Crystal, Symmetry, Case, Method, Result
ZrTe₂, -, free-standing 2D crystal, PBE, mean distance to the nearest neighbour 2.917 Å; height between the outermost atoms 3.610 Å; lattice constant a 3.969 Å; mean distance from the Zr site to its 6 nearest neighbours 2.917 Å
Ba₂MnHgS₄, P4/mmm, +4.5% shear strain between [100] and [001], PBE, mean distance to the nearest neighbour 2.582 Å; shortest distance from Hg to its first shell of neighbours 2.403 Å; longest distance from Hg to its first shell of neighbours 2.403 Å
ScTaO₄, P2₁/c, "-3.6% biaxial strain in the (001) plane, other dimensions held", PBE, mean distance to the nearest neighbour 1.934 Å; shortest distance from Sc to its first shell of neighbours 1.993 Å; longest distance from Sc to its first shell of neighbours 2.194 Å
Ag₂CuSn, Pmn2₁, "+1.6% biaxial strain in the (100) plane, other dimensions held", PBEsol, mean distance to the nearest neighbour 2.829 Å; shortest distance from Cu to its first shell of neighbours 2.827 Å; longest distance from Cu to its first shell of neighbours 2.993 Å